{"compound": "Si(110), with one H on each top Si atom", "system": "etch step (*Si)(*SiH)2SiH + H2O2(g) → (*Si)(*SiH)2Si(OH) + H2O(g) (H2O2 replacing H), 1.25 nm² cell", "method": "HSE06-D3(BJ)//r²SCAN+rVV10", "remark": "its k-points omit Γ, so the gap may be too wide", "calculated initial thin-slab band gap including surface states [eV]": 2.51, "HOMO level of the slab before the etch step (E_vac = 0) [eV]": -5.54, "pre-reaction lowest unoccupied energy level of the slab with respect to vacuum [eV]": -3.03, "calculated gap between the highest occupied and lowest unoccupied levels of the thin slab, surface states included, after the step and loss of any gaseous product [eV]": 2.51, "position of the slab's highest occupied electronic level after the step and loss of any gaseous product (vacuum level set to zero) [eV]": -5.63, "vacuum-aligned lowest unoccupied level of the product slab, free of gaseous products [eV]": -3.13}
{"compound": "bare α-Al2O3(0001)", "system": "reaction SiCl4 → SiCl3* + Cl* (dissociative adsorption), A_cell = 1.37 nm²", "method": "HSE06-D3(BJ)//r²SCAN+rVV10", "calculated band gap of the thin slab before the reaction step (surface states included) [eV]": 6.16, "E_HOMO (slab, vs. vacuum, before reaction) [eV]": -7.44, "lowest unoccupied energy level of the starting slab with respect to vacuum [eV]": -1.28, "calculated E_gap (thin slab, incl. surface states, TS) [eV]": 4.10, "calculated HOMO–LUMO gap of the thin slab with adsorbed reaction products (including surface states) [eV]": 5.81}
{"compound": "β-Si3N4(0001) with 6.0 Cl and 6.0 NH per nm²", "system": "etch step (*N)2(*NH)SiCl + HCl(g) + H2O(g) → (*N)2SiCl2···*NH2 + H2O(g) (HCl adding across the Si-N back bond (to *NH), with H2O as the proton's relay), 1.50 nm² cell", "method": "HSE06-D3(BJ)//r²SCAN+rVV10", "remark": "one edge is a state of the slab's back", "calculated initial thin-slab band gap including surface states [eV]": 4.97, "HOMO level of the slab before the etch step (E_vac = 0) [eV]": -7.07, "pre-reaction lowest unoccupied energy level of the slab with respect to vacuum [eV]": -2.10, "calculated gap between the highest occupied and lowest unoccupied levels of the thin slab, surface states included, after the step and loss of any gaseous product [eV]": 4.86, "position of the slab's highest occupied electronic level after the step and loss of any gaseous product (vacuum level set to zero) [eV]": -7.24, "vacuum-aligned lowest unoccupied level of the product slab, free of gaseous products [eV]": -2.37}
{"compound": "(100) surface of Si₀.₅Ge₀.₅ in the 2×1 reconstruction with one H at each end of every dimer", "system": "etch step H2O2(g) → H2O (near the surface, with no covalent bond to it) + O (on a further Ge and its neighbour Si), with the surface's Ge-Si parted (the first reaction of H2O2 near the Si-Si back bond of (*GeH)(*Si)2SiH), near the site: one Si that starts bonded to Si at 2.35, Ge at 2.38, Ge at 2.40 and Ge at 2.41 Å, 1.22 nm² cell", "method": "HSE06-D3(BJ)//r²SCAN+rVV10", "remark": "a structure isn't fully relaxed; its k-points omit Γ, so the gap may be too wide; one random arrangement of the alloy", "calculated electronic gap of the thin slab model at the TS geometry, counting surface states [eV]": 0.95}